Simulation summary

compound, case, theory, remark, result
(001)-oriented polar orthorhombic Hf0.5Zr0.5O2 (space group Pca2_1) between short-circuited titanium-terminated TiN(111) electrodes, "8 cation planes thick, ordered alloy, rock-salt TiN strained to fit the film, abrupt single-domain model, polarization counted from cubic fluorite, with 1/2 O added for each outermost cation at its top interface", PBEsol with a finer k-mesh on r²SCAN+rVV10 geometries, not checked against measurements, [E(P↑) − E(P↓)]/A 0.17 J/m^2
a shorted capacitor of tetragonal (P4mm) KNbO3 (001) between Al(001) electrodes, "16 cation planes thick, ending in NbO2 below and KO above, fcc Al strained to fit the film, abrupt single-domain model", spin-polarized r²SCAN+rVV10 on geometries relaxed without spin, not checked against measurements; an electrode reconstructed, [E(P↑) − E(P↓)]/A 0.03 J/m^2
a shorted capacitor of wurtzite Al0.67Sc0.33N (0001) between Al(111) electrodes, "8 cation planes thick, ordered alloy with zigzag chains of the rarer cation, fcc Al strained to fit the film, abrupt single-domain model, with 2/3 N added for each outermost cation at its top interface", PBEsol with a finer k-mesh on r²SCAN+rVV10 geometries, not checked against measurements; an electrode reconstructed, [E(P↑) − E(P↓)]/A -0.18 J/m^2
short-circuited Pt(111)/wurtzite Al0.67Sc0.33N(0001)/Pt(111) capacitor, "8 cation planes thick, ordered alloy with zigzag chains of the rarer cation, fcc Pt strained to fit the film, abrupt single-domain model, with 1/3 N added for each outermost cation at its top interface", spin-polarized r²SCAN+rVV10 on geometries relaxed without spin, not checked against measurements, [E(P↑) − E(P↓)]/A -0.37 J/m^2
P4mm PbTiO3(001) ferroelectric capacitor with SrO-terminated SrRuO3(001) top and bottom electrodes in short circuit, "17 cation planes thick, ending in TiO2, cubic perovskite SrRuO3 strained to fit the film, abrupt single-domain model, with Hf in place of all the outermost cations at its top interface", PBEsol on r²SCAN+rVV10 geometries, not checked against measurements, [E(P↑) − E(P↓)]/A 0.38 J/m^2
P4mm BaTiO3(001) ferroelectric capacitor with RuO2-terminated SrRuO3(001) top and bottom electrodes in short circuit, "17 cation planes thick, ending in BaO, cubic perovskite SrRuO3 strained to fit the film, abrupt single-domain model, with Sr in place of all the outermost cations at its top interface", r²SCAN+rVV10, not checked against measurements, [E(P↑) − E(P↓)]/A -0.02 J/m^2; top-electrode voltage that equalises the energies of the two polarisation states (to first order) 0.04 V
short-circuited Pd(001)/PbTiO3(001)/Pd(001) capacitor with a tetragonal P4mm film, "16 cation planes thick, ending in TiO2 below and PbO above, fcc Pd strained to fit the film, abrupt single-domain model", PBEsol on r²SCAN+rVV10 geometries, not checked against measurements, [E(P↑) − E(P↓)]/A -0.78 J/m^2
shorted capacitor of wurtzite Al0.67Sc0.33N (0001) on Pt(111) and under Al(111), "8 cation planes thick, ordered alloy with zigzag chains of the rarer cation, fcc Pt and fcc Al strained to fit the film, abrupt single-domain model", PBEsol with a finer k-mesh on r²SCAN+rVV10 geometries, not checked against measurements; an electrode reconstructed, [E(P↑) − E(P↓)]/A 2.04 J/m^2
short-circuited Pt(001)/PbTiO3(001)/Pt(001) capacitor with a tetragonal P4mm film, "17 cation planes thick, ending in PbO, fcc Pt strained to fit the film, abrupt single-domain model, with Ca in place of all the outermost cations at its top interface", PBEsol with a finer k-mesh on r²SCAN+rVV10 geometries, not checked against measurements, [E(P↑) − E(P↓)]/A 0.81 J/m^2
wurtzite-phase Al0.67Sc0.33N (0001) layer between two grounded Ti-terminated TiN (111) contacts, "8 cation planes thick, ordered alloy with zigzag chains of the rarer cation, rock-salt TiN strained to fit the film, single domain, with 1/3 N added for each outermost cation at its top interface", LDA on r²SCAN+rVV10 geometries, not checked against measurements; the electrode is strained by up to 5.6%; an interface reacted, [E(P↑) − E(P↓)]/A -0.56 J/m^2
a shorted capacitor of polar (Pca21) Hf0.5Zr0.5O2 (001) between W(110) electrodes, "8 cation planes thick, ordered alloy, bcc W strained to fit the film, abrupt single-domain model, polarization counted from cubic fluorite, with 1/6 O removed for each outermost cation at its top interface", PBEsol with a finer k-mesh on r²SCAN+rVV10 geometries, not checked against measurements, [E(P↑) − E(P↓)]/A 0.08 J/m^2
BaTiO3(001) thin-film capacitor (polar tetragonal P4mm phase) with Ru-terminated RuAl(001) electrodes at zero bias (short circuit), "16 cation planes thick, ending in TiO2 below and BaO above, CsCl-type RuAl strained to fit the film, abrupt single-domain model", PBEsol on r²SCAN+rVV10 geometries, not checked against measurements; the electrode is strained by up to 5.9%, [E(P↑) − E(P↓)]/A 0.20 J/m^2
"FE KNbO3 (tetragonal, P4mm, (001) orientation) contacted on both sides by TiC(001) electrodes shorted together", "16 cation planes thick, ending in NbO2 below and KO above, rock-salt TiC strained to fit the film, abrupt single-domain model", spin-polarized r²SCAN+rVV10 on geometries relaxed without spin, not checked against measurements; the electrode is strained by up to 8.1%, [E(P↑) − E(P↓)]/A 0.01 J/m^2
BaTiO3(001) thin-film capacitor (polar tetragonal P4mm phase) with Co-terminated CoAl(001) electrodes at zero bias (short circuit), "16 cation planes thick, ending in TiO2 below and BaO above, CsCl-type CoAl strained to fit the film, abrupt single-domain model", r²SCAN+rVV10, not checked against measurements, [E(P↑) − E(P↓)]/A -0.01 J/m^2
zero-bias MIM junction of FE Hf0.5Zr0.5O2(111) (Pca2_1) with Ru(0001) on both sides, "6 cation planes thick, ordered alloy, hcp Ru strained to fit the film, abrupt single-domain model, polarization counted from cubic fluorite, with 1/2 O removed and 1/2 F added for each outermost cation at its top interface", PBEsol with a finer k-mesh on r²SCAN+rVV10 geometries, not checked against measurements, [E(P↑) − E(P↓)]/A -0.11 J/m^2